{"formula": "unmodified cobalt (0001)", "case": "ordered monolayer of the carboxylic acid C8H8O2 (R-COOH → RCOO* + ½ H2, R = benzyl), surface density 3.81 molecules per nm², 2 in each cell", "xc": "rev-vdW-DF2", "remark": "not checked against measurements; uncertain by about 0.2 μB", "ΔM_spin of the FM slab upon adsorption [μB per molecule]": -0.1}
{"formula": "unmodified nickel (111)", "case": "ordered monolayer of the thiol C11H24OS (R-SH → RS* + ½ H2, R = 11-hydroxyundecyl), surface density 3.85 molecules per nm², 1 in each cell", "xc": "optB88-vdW on rev-vdW-DF2 geometries", "remark": "not checked against measurements; uncertain by about 0.2 μB", "ΔM_spin of the FM slab upon adsorption [μB per molecule]": -0.3}